Computed values

formula, system, method, remark, Fermi level above the monoclinic HfO₂ VBM at which charge states +1 and -1 have equal formation energy [eV]
Y on Hf's site near the interface of monoclinic HfO2(001) on amorphous SiO2, "distance from interface 2 into m-HfO₂: 0.9 Å, site bonded to 7 oxygen atoms", r2SCAN, one site in one model; the same calculation in HSE06 missed its lab check, 0.68